Simulation summary

RuAl (CsCl prototype), Σ3 (111)[1-10] symmetric tilt grain boundary, Si on Ru site, one solute atom per 0.62 nm² / RPBE (remark: not checked against measurements) / segregation energy from a substitutional site in bulk RuAl (negative if bound) (most stable site) -1.32 eV